exchange reaction AlH(CH3)2(g) + SiH4(g) → AlH2(CH3)(g) + SiH3CH3(g) by ωB97X-D3(BJ) → entropy of reaction at 298 K and 1 bar 3.4 J/(mol K), change in zero-point energy on reaction 2.0 kJ mol⁻¹
4H-SiC (P63mc), vanadium (V, which isn't a vacancy) on Si's site next to a vacancy of Si, 4H polytype, charge -2, spin 1/2, on the hexagonal site of Si and the quasi-cubic site of Si, about C1 symmetry, nucleus: C with 3 Si at 1.82 to 1.83 Å, with the most spin by hybrid DFT (HSE06) (remark: the ground state is unsure) → ¹³C hyperfine A-tensor eigenvalue closest to zero 65.6 MHz, A(¹³C) principal value (second largest in magnitude) 65.9 MHz, principal ¹³C hyperfine coupling constant of largest magnitude 229 MHz, part of the ¹³C hyperfine constant a_iso due to core-electron spin polarization -62.3 MHz
amorphous In-Ga-Zn oxide (In:Ga:Zn = 3:2:1), O atom (bonded to 2 In, 1 Ga and 1 Zn; 3.73 Å from the defect) at an O vacancy holding two H (charge 0; as two H on metals; the missing O was bonded to 2 In and 2 Ga; nearest metals Ga at 1.6 Å, Ga at 1.9 Å, In at 2.9 Å, In at 3.4 Å and In at 3.5 Å) by DFT (r2SCAN) (remark: such values missed their lab check; a learned potential made the glass; includes a lasting rearrangement of the glass) → ¹⁷O C_Q -1.77 MHz, quadrupolar asymmetry parameter η_Q 0.67
Ge(111), with one H on each top Ge atom, etch step (*Ge)GeI3 + H(g) → *Ge• + GeHI3(g) (H• breaking the last Ge-Ge back bond), 1.25 nm² cell by r2SCAN+rVV10 (remark: other bonds change too) → ZPE correction to the reaction energy (separated reactants → separated products) 0.19 eV
a regular Si-Si bond with added H and OH near the interface of SiO2 on Si0.75Ge0.25(001) strained to Si, 1.6 Å into the Si0.75Ge0.25 from interface 1 by hybrid DFT (HSE06) (remark: one site in one model; its depth differs with its charge) → net spin moment of the cell at charge 0 0.00 Bohr magnetons
a-SiO2 (low density) containing one interstitial La atom, in the 0 charge state, mean over the most stable site of each cell by DFT (r2SCAN) (remark: not checked against measurements; the glass is a bond-switching model) → solution energy with respect to elemental bulk La 0.35 eV, solution energy relative to an isolated La atom -3.58 eV
W in place of Ni at the NiAl(110)/AlN(000-1) (wurtzite, N-terminated) coincidence interface, substitutional at the Ni site under greatest compression, 0.93 nm² per solute, 8:11 supercell matching, rotation 12.4°, in-plane strain in AlN of 3.7% and -2.7% by DFT (r2SCAN) (remark: not checked against measurements; an idealized interface, with no sites tried inside the AlN) → impurity segregation energy with respect to a substitutional lattice site in bulk NiAl (negative if bound) 0.00 eV
hexagonal lanthanum oxide (P-3m1), aluminum-hafnium pair (AlLa–HfLa), charge -1, atom: Al with 4 O at 1.77 to 1.84 Å, 1 Hf at 3.14 Å and 2 La at 3.23 Å, part of the defect by HSE06 ΔSCF on r2SCAN geometries (remark: such values missed their lab check, which had only other elements) → Al 2p core-level shift with respect to Al_La in the 0 charge state -0.23 eV
amorphous In-Zn mixed oxide with a molar In-to-Zn ratio of 2:1, O atom (neighbours In at 2.05 Å (which has 6 O), In at 2.09 Å (5 O), In at 2.13 Å (6 O), In at 2.45 Å (6 O)), quenched, defect-free, sample ID 3, 1 eV broadening applied, energy calibrant: measured ZnO peak by LAK with a full core hole on r2SCAN geometries (remark: not checked against measurements; a learned potential made the glass) → O K-edge XAS peak cross-section (1st of 3 peaks) 0.98 Mb, oxygen K-edge photoabsorption cross section at peak 2 of 3 0.72 Mb, oxygen K-edge X-ray absorption cross section at peak 3 of 3 0.86 Mb
Ru (ruthenium) (P63/mmc), (0001) cleavage with As replacing Ru atoms at the fracture plane, 3.95 As atoms/nm² (1 per 4 primitive surface cells), charge-neutral supercell, cleaved between atomic layers 2.13 Å apart by r2SCAN+rVV10 on r2SCAN geometries (remark: not checked against measurements; r2SCAN probably overstates the clean faces' magnetism) → relaxed work of separation W_sep (both surfaces combined) 5.24 J/m^2
polar Pca2₁ phase of ZrO2 with 3.12 cat.% La and H on 1.56% of anion sites, fully relaxed Zr31LaO63H supercell, one special quasi-random structure by r2SCAN+rVV10 → average Bader charge of La 2.12 e, average Bader charge of Zr 2.69 e, average Bader charge of O -1.34 e, average Bader charge of H -0.62 e
gas-phase ligand exchange Ta((CH3)3CN)(N(CH3)2)3 + Al(CH3)3 → Ta((CH3)3CN)(N(CH3)2)2(CH3) + Al(N(CH3)2)(CH3)2 by r2SCAN-D4//ωB97X-D3(BJ) (remark: not checked against measurements; the saddle lies below the separated products) → H(TS) − H(separated reactants) at 298 K on the singlet (S = 0) surface -24.6 kJ mol⁻¹
TaN (Fm-3m), free-standing 0.66 nm thick (100) film, 3 atomic layers, 300 K, current along [001] by PBEsol on rescaled r2SCAN geometries (remark: not checked against measurements) → ballistic electrical conductance per unit transverse length 14.5 G₀/nm, Sharvin conductance per unit cross section G_Sh/A 1.71 ×10¹⁵ S/m², area-normalized ballistic conductance relative to bulk 1.14, σ/σ_bulk in the constant relaxation time approximation with τ = τ_bulk 0.773
porous organosilicate glass (SiCOH) with two methyl groups to three Si (modelled as Si27C18O45H54), one NO molecule, at one cell's lowest site, centred 3.07 Å from the nearest atom of the undisturbed glass, closest contact O to H 2.78 Å, at rest by r2SCAN+rVV10 (remark: the glass is a bond-switching model; the search can miss sites where the gas takes an electron or reacts) → net AIM charge on the molecule 0.00 e, fraction of the gas-phase spin moment remaining localized on the molecule 0.99, bond length of the molecule 1.164 Å, maximum displacement magnitude among the glass matrix atoms 0.10 Å, deformation energy of the glass 0.00 eV
amorphous In-Zn oxide (In:Zn = 1:1), O atom (neighbours In at 2.07 Å (which has 5 O), In at 2.21 Å (6 O), In at 2.26 Å (6 O), In at 2.51 Å (5 O); 2.67 Å from the defect) at an O vacancy (charge 0; the missing O was bonded to 4 In; nearest metals In at 1.4 Å, In at 2.0 Å, In at 2.4 Å, In at 2.5 Å and Zn at 3.3 Å) by HSE06 ΔSCF on r2SCAN geometries (remark: not checked against measurements; a learned potential made the glass) → ΔBE(O 1s) relative to the O mean in the defect-free film -0.22 eV
amorphous In-Ga-Zn oxide (In:Ga:Zn = 1:3:6), O atom (bonded to 1 Ga and 2 Zn; 2.71 Å from the defect) at an O vacancy with one H 3.6 Å away (charge -1; as H on metal; the missing O was bonded to 4 Zn; the metals nearest to the vacant site are Zn at 1.6 Å, In at 1.6 Å, Zn at 1.9 Å, Zn at 3.3 Å and Zn at 3.5 Å) by HSE06 on r2SCAN geometries (remark: such values missed their lab check; a learned potential made the glass; metals trap two of the electrons, and in HSE06 such forms are almost never as stable as charge +1) → ¹⁷O C_Q 4.54 MHz